formula, symmetry, case, theory, remark, result
ordered AgCl₀.₇₅Br₀.₂₅, I-42m, -, GGA-PBEsol, -, lowest zone-center optical phonon frequency (negative if imaginary) 15.78 1/cm
ordered PtSe₀.₅S₀.₅, Fmmm, -, PET-OMAD-S (machine-learned potential), -, V/N 19.8 Å³ per atom
VFe₃, Pm-3m, +1% uniaxial strain along [111], r²SCAN-L, doubtful, DOS near EF (about ±0.2 eV) 0.969 states/eV per atom; mean carrier speed at the Fermi energy 2.369 10⁵ m/s; spin polarization near EF -81.97 %; maximum site-projected spin moment 2.137 μ_B; strain energy -0.801 meV/atom; uniaxial stress σ (positive in tension) -1.514 GPa
ScZrZn₂, Fm-3m, -, vdW-DF-cx, -, calculated Eg 0.00 eV
Ni₅AuAg₂, Fmm2, -, MACE-MPA-0 (machine-learned potential), -, VRH shear modulus G 43.27 GPa; Young's modulus (Voigt–Reuss–Hill average) 117.5 GPa; maximum zone-centre vibrational frequency of the computational cell 240.3 1/cm; mixing energy relative to Au₃Ag and Ni₃Ag in the Pmm2 structure 15.16 meV/atom; polycrystalline Poisson's ratio ν (Hill average) 0.358; longitudinal wave velocity of the polycrystalline aggregate 4.254 km/s
CrFeB₈, P2/m, -, r²SCAN, -, ρ 4.457 g/cm^3; average nearest-neighbor distance 1.770 Å; a 4.611 Å; lattice parameter b 2.939 Å; lattice parameter c 5.343 Å; angle β between the conventional lattice vectors a and c 90.25 °
FeIn, Pm-3m, -, PBEsol+SOC, -, total magnetic moment per atom 1.07 μ_B/atom
CaMgGe, P6₃mc, -, PBEsol+SOC, doubtful: it includes the strain energy of another functional's geometry, formation enthalpy -0.54 eV/atom
t-lanthanum vanadate, -, -, PET-OMAD-S+D3(BJ) (machine-learned potential), -, "direction-averaged lattice contribution to the thermal conductivity at 300 K 3.773 W/m·K; κL (⊥ c, 300 K) 2.968 W/m·K; c-axis phonon thermal conductivity κph at T = 300 K 5.381 W/m·K; isotopically pure lattice thermal conductivity κ_pure at 300 K, averaged over x, y and z 3.776 W/m·K"
Zr₃Cu₄Si₂, P-62m, -, HISS, -, calculated Eg 0.00 eV
Ag3CuIn2, Pm, -, GGA-PBEsol, -, V/N 17.4 Å³ per atom
In₂STe₂, Cc, -, GGA-PBEsol, doubtful, average high-frequency dielectric constant 8.902; orientationally averaged refractive index in the long-wavelength limit 2.984
SnSi2, I41/amd, +0.8% biaxial strain in the (110) plane, r²SCAN, -, perpendicular strain ε⊥ along the (110) normal -0.648 %
BeCd3Te4, I-42m, -, r²SCAN, -, ρ 5.628 g/cm^3; average nearest-neighbor distance 2.610 Å; a 6.337 Å; lattice parameter c 12.59 Å; average nearest-neighbor distance at the 4-coordinate Be site 2.475 Å
VCr, Pm-3m, -, GGA-PBEsol, -, bulk modulus 241 GPa
ZrSe2I2, C2/m, -, MACE-MPA-0+D3(BJ) (machine-learned potential), without LO-TO splitting, highest phonon wavenumber at q = 0 (without LO–TO splitting) 283 1/cm
NbRuCu₂, P4/mmm, -, r²SCAN, -, "(ρλ)_ab 7.572 10⁻¹⁶ Ω m²; bulk resistivity × MFP, c direction 15.10 10⁻¹⁶ Ω m²"
InGa₂P₃, I-4m2, at 4 GPa, r²SCAN, without LO-TO splitting, highest phonon wavenumber at q = 0 (without LO–TO splitting) 383 1/cm
PbCd4Se5, Imm2, -, PET-OMat-S+D3(BJ) (machine-learned potential), -, formation enthalpy -0.49 eV/atom
2H-zinc sulfide, -, +4.5% shear strain between [0001] and [11-20], GGA-PBEsol, -, strain energy 3.447 meV/atom; shear stress σs 1.272 GPa
SrPtH₂, R-3m, -, PET-MAD-S 1.6 (machine-learned potential), -, elastic constant C44 24.32 GPa; polycrystalline Poisson's ratio ν (Hill average) 0.260; longitudinal wave velocity of the polycrystalline aggregate 3.428 km/s; S-wave velocity of the polycrystalline material 1.953 km/s; Debye temperature (elastic) 255.1 K
Ca₂SnPb₃Te₆, C2, -, vdW-DF3-opt1, doubtful: it includes the strain energy of another functional's geometry, formation enthalpy -0.82 eV/atom
ZnSnAsSb, I2₁2₁2₁, -, vdW-DF-cx, doubtful: it includes the strain energy of another functional's geometry, formation enthalpy 0.00 eV/atom
Ca2SnGeSe4, P2/m, -2.25% biaxial strain in the (001) plane, HSE, -, calculated minimum direct band gap 1.581 eV; strain energy 7.426 meV/atom; average in-plane stress (tensile positive) -2.084 GPa